First-principles data

PBEsol predicts that tetragonal Nb5WCo4 (P4/mmm, No. 123) (uniaxial strain ∥ [001]: -0.75%) has a density of states N(E) averaged over approximately E_F ± 0.2 eV of 1.089 states/eV per atom, a strain energy of 0.579 meV atom⁻¹ and a uniaxial stress σ (positive in tension) of -1.861 GPa.

WC predicts that cubic V3Pd (Pm-3m, No. 221) has a density of states N(E) averaged over approximately E_F ± 0.2 eV of 1.662 states/eV per atom and an average Fermi velocity of 2.691 10⁵ m/s.

LAK gives monoclinic Fe2Pd3Ni3 (Pm, No. 6) (under biaxial strain of +0.75% in the (001) plane) a density of states N(E) averaged over approximately E_F ± 0.2 eV of 0.661 states/eV per atom, an electron spin polarization in an energy window around E_F of -62.26 % and a largest local magnetic moment (spin contribution) of 3.097 μB.

SCAN gives hexagonal TiMoS2Te2 (P-6m2, No. 187) a density of states N(E) averaged over approximately E_F ± 0.2 eV of 0.570 states/eV per atom.